Computed values

the aqueous cleavage of the Si-N bond of Si(OSiH3)(NH2)2-NHSiH3 (a cluster model of silicon oxynitride) by F⁻ with NH4⁺ (3 further explicit waters, etchant at 1 mol/L, its parts already together, associative path) was studied in LC-ωPBE-D3(BJ)/SMD//B3LYP-D4 (remark: this method missed its lab check; the change with temperature is unreliable; probably overstates the barrier, as another protonated group would leave first; ωB97M-V's Si-N barriers are far below those from measured etch rates), where its log10 of the reaction rate per bond in 1/s from the Eyring equation at 80 °C with the preassociated etchant complex at 1 M equals 4.3.
Within PBE0-D3(BJ)/SMD//B3LYP-D4, the aqueous cleavage of the Si-O bond of Si(OH)3-OSi(OH)2F (a cluster model of SiO2) by F⁻ (3 further explicit waters, etchant at 1 mol/L, associative path) (remark: this method missed its lab check; the change with temperature is unreliable) is found to have a log10 of the Eyring rate constant per bond (s⁻¹) at 80 °C and 1 M etchant of 4.7.
Si–O bond cleavage in Si(OH)F2-OSiH3 (SiO2 cluster model) by HF with H3PO4 in aqueous solution (3 further explicit waters, etchant at 1 mol/L, its parts already together, associative path) was studied in r²SCAN-D4/SMD//B3LYP-D4 (remark: this method missed its lab check; the change with temperature is unreliable), where its log10 of the reaction rate per bond in 1/s from the Eyring equation at 80 °C with the preassociated etchant complex at 1 M equals 6.5 and its log10 of the reaction rate per bond in 1/s from the Eyring equation at 160 °C with the preassociated etchant complex at 1 M equals 5.9.
aqueous-phase oxidation by H2SO5 of the Si-H bond in silicon modeled as a Si(SiH3)F2-H cluster (3 further explicit waters, etchant at 1 mol/L, its parts already together, multistep oxidation) was studied in PBE0-D3(BJ)/SMD//B3LYP-D4 (remark: this method missed its lab check; the change with temperature is unreliable), where its log10 of the reaction rate per bond in 1/s from the Eyring equation at 80 °C with the preassociated etchant complex at 1 M equals -0.7 and its log10 of the reaction rate per bond in 1/s from the Eyring equation at 130 °C with the preassociated etchant complex at 1 M equals -0.2.
H2O2-mediated Ga–O bond scission in the Ga2O3 model cluster Ga(OH)F(H2O)-OGa(OH)2(H2O) in water without cleavage of the etchant's O–O bond (3 further explicit waters, etchant at 1 mol/L, a path on which the metal first binds the new group) was studied in PBE0-D3(BJ)/SMD//B3LYP-D4 (remark: this method missed its lab check; the change with temperature is unreliable; the metal has fewer neighbors than in many solids, so may react far more easily than its film; the metal may hold too few waters; ωB97M-V's barriers on metals are below measured ones; forms with a further bridge, which can be much lower, were left out), where its log10 of the Eyring rate constant per bond (s⁻¹) at 80 °C and 1 M etchant equals 7.1.
Within ωB97M-V/C-PCM//B3LYP-D4, HF2⁻ attack on cluster-modeled low-k organosilicate (Si(CH3)(OH)2-OSi(OH)3) in water with Si-O bond rupture (3 further explicit waters, etchant at 1 mol/L, associative path) (remark: this method missed its lab check) is found to have a log10 of the Eyring rate constant per bond (s⁻¹) at 25 °C and 1 M etchant of 3.7.
Within ωB97M-V/C-PCM//B3LYP-D4, hydrolytic cleavage of the aluminum–nitrogen bond of the AlN model compound Al(OH)2(H2O)-NH2 by H2O in an aqueous medium (3 further explicit waters, in pure water, hydrolysis) (remark: this method missed its lab check; the change with temperature is unreliable; the metal has fewer neighbors than in many solids, so may react far more easily than its film; the metal may hold too few waters; ωB97M-V's barriers on metals are below measured ones) is found to have a log₁₀(k_TST/s⁻¹) per bond (pure H₂O, 80 °C) of 7.6 and a log₁₀(k_TST/s⁻¹) per bond (pure H₂O, 160 °C) of 7.1.
the aqueous cleavage of the Si-O bond of Si(OH)3-OC(O)CH3 (a cluster model of deposited SiO2) by water (3 further explicit waters, in pure water, associative path) was studied in PBE0-D3(BJ)/SMD//B3LYP-D4 (remark: this method missed its lab check; the change with temperature is unreliable; rough, as its top isn't a saddle), where its log₁₀(k_TST/s⁻¹) per bond (pure H₂O, 80 °C) equals 5.8 and its log₁₀(k_TST/s⁻¹) per bond (pure H₂O, 160 °C) equals 5.5.
Within ωB97M-V/C-PCM//B3LYP-D4, the aqueous oxidation of the Ge-Ge bond of GeH3-GeH3 (a cluster model of germanium) by H2O2 with HF (3 further explicit waters, etchant at 1 mol/L, its parts already together, one-step oxidation) (remark: this method missed its lab check; the change with temperature is unreliable; B3LYP-D4 and ωB97M-V disagree, so the saddle may be misplaced; probably too high, as this functional overestimates saddles with a long O-O bond; ωB97M-V's barriers for Ge and SiGe are far above those from measured etch rates) is found to have a log10 of the reaction rate per bond in 1/s from the Eyring equation at 80 °C with the preassociated etchant complex at 1 M of -13.9.
the aqueous cleavage of the Si-N bond of SiH3-NHSiH3 (a cluster model of hydrogen-rich nitride or polysilazane) by F⁻ (3 further explicit waters, etchant at 1 mol/L, associative path) was studied in r²SCAN-D4/SMD//B3LYP-D4 (remark: this method missed its lab check; the change with temperature is unreliable; rough, as its top isn't a saddle; ωB97M-V's Si-N barriers are far below those from measured etch rates), where its log10 of the Eyring rate constant per bond (s⁻¹) at 80 °C and 1 M etchant equals 0.7.
Within r²SCAN-D4/SMD//B3LYP-D4, the aqueous Si(SiH3)3-SiH3 + H2O reaction assisted by NH3 (Si–Si cleavage in a cluster model of silicon) (3 further explicit waters, etchant at 1 mol/L, associative path) (remark: this method missed its lab check; the change with temperature is unreliable) is found to have a log10 of the Eyring rate constant per bond (s⁻¹) at 80 °C and 1 M etchant of -4.5.
Within ωB97M-V/C-PCM//B3LYP-D4, the aqueous oxidation of the Si-Si bond of Si(OH)-Si at a corner of a ten-atom cage cut from silicon and capped with H, as on a (111) face (a cluster model of silicon) by H2O2 with NH3 (3 further explicit waters, etchant at 1 mol/L, its parts already together, multistep oxidation) (remark: this method missed its lab check; the change with temperature is unreliable; rough, as its top isn't a saddle) is found to have a log10 of the reaction rate per bond in 1/s from the Eyring equation at 80 °C with the preassociated etchant complex at 1 M of 2.0.